First-principles data

Calculations on Sc on Hf's site next to a vacancy of O in HfO2 [Pca21] (charge +2, spin 1/2, on the O site with 3 Hf at a mean 2.10 Å, about C1 symmetry, nucleus: Hf with 7 O at 2.09 to 2.20 Å, 2.15 Å from the atom with the most spin) with PBEsol on HSE06 geometries (remark: the electron may be partly the host's own) yield a Voronoi spin population of the atom of -0.009 electrons. With DD-PBE0 on HSE06 geometries, we obtain for the complex formed by a P substitutional on C and a vanadium substitutional on Si in 4H-SiC (4H polytype, charge 0, spin 1, on the quasi-cubic site of C and the quasi-cubic site of Si, about C3v symmetry, nucleus: P with 3 Si at 2.15 to 2.16 Å and 1 V at 2.28 Å, part of the defect, 2.28 Å from the atom with the most spin) a Voronoi spin population of the atom of 0.027 electrons. Calculations on a Co interstitial defect in c-Si (charge 0, spin 1/2, about D3d symmetry, nucleus: Si with 1 Co at 2.33 Å and 4 Si at 2.33 to 2.43 Å, 2.33 Å from the atom with the most spin, mean of 6 alike) with DD-PBE0 on HSE06 geometries (remark: not HSE06's ground state) yield a Voronoi spin population of the atom of -0.014 electrons. With hybrid DFT (HSE06), we obtain for the complex formed by a Mg substitutional on Al and a Si substitutional on Al in 2H-AlN (charge +1, spin 1/2, about C1 symmetry, nucleus: Al with 4 N at 1.86 to 1.91 Å, 1.9 Å from the atom with the most spin) a Voronoi spin population of the atom of -0.003 electrons, a l = 0 projected spin population in the atom's PAW sphere of -0.003 electrons, a N_p↑ − N_p↓ in the atom's PAW sphere of -0.004 electrons and a d contribution to the site's PAW-sphere spin magnetisation of 0.004 electrons. Calculations on a Pd substitutional on Si in β-Si₃N₄ [No. 176] (charge -1, spin 3/2, about Cs symmetry, nucleus: Si with 4 N at 1.68 to 1.74 Å, 3.09 Å from the atom with the most spin) with PBEsol on HSE06 geometries (remark: the ground state is unsure) yield a Voronoi spin population of the atom of 0.019 electrons.